DFT results

An In atom (bonded to 5 O and 1 H; to 6 O without the defect; 1.95 Å from the defect) at an O vacancy holding one H (charge -1; as H on metal; the missing O was bonded to 4 In; nearest metals In at 1.9 Å, In at 2.1 Å, In at 2.4 Å, In at 2.9 Å and Ga at 3.5 Å) in amorphous In-Ga-Zn oxide (In:Ga:Zn = 3:2:1) was studied in LAK on r2SCAN geometries (remark: such values missed their lab check, which had only other elements; a learned potential made the glass; it may ionize in a larger cell; metals trap two of the electrons, and in HSE06 such forms are almost never as stable as charge +1), where its quadrupole coupling C_Q of ¹¹⁵In equals 233 MHz.

Within LAK on r2SCAN geometries, an In atom (bonded to 6 O; 3.15 Å from the defect) at interstitial H (charge -1; as H on metal; nearest metals In at 1.8 Å, Zn at 1.9 Å, In at 2.8 Å, Zn at 2.9 Å and In at 2.9 Å) in indium zinc oxide (amorphous, 5 In per 1 Zn) (remark: such values missed their lab check, which had only other elements; a learned potential made the glass; usually not the lowest form at this charge) is found to have a quadrupole coupling C_Q of ¹¹⁵In of -349 MHz.